DFT results

manganese dioxide (MnO2) (Pnnm, no. 58), [001] axis strained by +3%, remaining dimensions unchanged by PBEsol → calculated energy gap 0.0 eV; vs experiment: unstrained MnO2 (β, P42/mnm): band gap 0.26 eV